rev-vdW-DF2 run on the reaction CH2C(CH2)CH2O* → tmm* + O* on Ru(0001), tmm: trimethylenemethane (remark: not checked against measurements) finished: reaction energy at infinite separation of the adsorbed species = -1.19 eV
HSE06 on r2SCAN+rVV10 geometries run on Cr-doped layered hexagonal AlN (8.33% of cation sites, layers held flat), stress-free, Al44Cr4N48 SQS supercell, one configuration (remark: this method missed its lab check) finished: calculated band-gap energy (counting any defect levels) = 2.43 eV
rev-vdW-DF2 run on decomposition of adsorbed CHNC(CH3)NC to adsorbed CH3C(N)NC and adsorbed CH on the Ir(111) surface (remark: this method missed its lab check) finished: activation energy from the adsorbed reactant = 1.51 eV
r2SCAN+rVV10 run on AlMe2Cl adsorbed on bare α-quartz SiO2(0001), closed by siloxane bridges, molecular adsorption, coverage 0.70 nm⁻² (remark: not checked against measurements; counts from the monomer, though the vapour can be largely dimers) finished: adsorption energy (negative if bound) = -0.60 eV
scalar-relativistic LDA run on pair of neutral O and W atoms in vacuum, spin-polarized (unrestricted), lowest state found (remark: unlike r2SCAN's) finished: twice the total spin projection (2S_z) at 1 Å = 2, twice the total spin projection (2S_z) at 1.1 Å = 2, twice the total spin projection (2S_z) at 1.2 Å = 2, twice the total spin projection (2S_z) at 1.3 Å = 2, twice the total spin projection (2S_z) at 1.4 Å = 2, twice the total spin projection (2S_z) at 1.5 Å = 2
transition-state theory on r2SCAN+rVV10 run on clean W(110), reaction MoCl5 → MoCl4* + Cl* at a full inhibitor layer of pyrrole (bound by pyrrole → C4H4N* + ½ H2; 4.7 per nm²), less one molecule per cell,, 1.48 nm² surface unit cell, gas-phase pressure of 10 Pa (remark: not checked against measurements; from a constrained structure, not a true saddle; the product can fall back, so it assumes a further step that takes 1 s; with estimated vibrations) finished: log10 of the net rate per site in s⁻¹ at 250 °C, ignoring competing reactions = 4.1, log10 of the net rate per site in s⁻¹ at 400 °C, ignoring competing reactions = 3.8, log10 of the net rate per site in s⁻¹ at 550 °C, ignoring competing reactions = 0.9
PBEsol ΔSCF on r2SCAN+rVV10 geometries run on bare, unpassivated NiSi(010) (space group No. 62, Pnma setting, b shortest), Si atom (bonded to H and 3 C) of intact adsorbed SiHMe3, surface coverage 0.89 nm⁻² (remark: its lab check passed, but had no case like this; the thin slab distorts; the surface is metastable, as it has a lower form) finished: Si 2p3/2 BE (vs. EF, one-point calibration to experiment) = 100.41 eV, Si 2p3/2 binding energy shift relative to the substrate peak = 0.64 eV
B2GP-PLYP-D3(BJ)//ωB97X-D3(BJ) run on gaseous MoCl4Br, name: bromotetrachloromolybdenum (remark: not checked against measurements) finished: ionisation energy (vertical) = 8.73 eV, adiabatic ionisation energy = 8.76 eV, vertical electron affinity = 3.56 eV, electron affinity (adiabatic) = 3.97 eV, vertical photodetachment energy of the anion = 4.05 eV
optB88-vdW//rev-vdW-DF2 run on Al(C2H5)3(ads) on NiAl(110) (Al/Ni-terminated, precovered with Cp at 1.8 × 10¹⁴ cm⁻²), lateral cell area: 1.64 nm² (remark: the same calculation in rev-vdW-DF2 missed its lab check on clean surfaces; the clean surface's cell may differ in width) finished: adsorption energy penalty vs. the clean surface (positive = weaker binding) = -0.09 eV
r2SCAN-D4//ωB97X-D3(BJ) run on electron-impact fragmentation of AlHBr gas into the cation AlBr⁺ and the atomic anion H⁻ (remark: not checked against measurements) finished: 0 K thermochemical limit for the reaction = 9.88 eV
ωB97M-V/SMD//B3LYP-D4 run on aqueous cleavage of the Hf-O bond of Hf(OH)3-OTi(OH)3 (a cluster model of doped or mixed HfO2) by OH⁻, 3 extra explicit H2O, [etchant] = 1 M, hydrolysis pathway (remark: this method missed its lab check; includes the metal's uptake of water; the metal may hold too few waters; forms with a further bridge, which can be much lower, were left out) finished: G_rel of the reactant complex (RC) at 25 °C, with the infinitely separated reactants set to zero = -95.6 kJ/mol, free energy barrier to Hf–O bond breaking measured from the isolated reactants at 25 °C = -26.1 kJ/mol, Gibbs free energy of the product complex relative to the separated reactants at 25 °C = -62.6 kJ/mol
r2SCAN+rVV10 run on a-Al2O3 with a surface OH coverage of 7.2 per nm², reaction [CH3O3S]* + Mo(CO)6 → [CH3O3S]Mo(CO)5* + CO at a full inhibitor layer of methanesulfonic acid (bound by MeSO3H + OH* → CH3SO3* + H2O; 3.6 per nm²), slab cell with a surface area of 1.11 nm² (remark: not checked against measurements; one patch of a glass that a learned potential made; the slab has a lower form) finished: ΔETS (vs. separated reactants) = 0.93 eV, activation barrier from the adsorbed state = 1.44 eV, reaction energy with the products still adsorbed, referenced to the separated reactants = 0.45 eV, E(separated products) − E(separated reactants) = 0.65 eV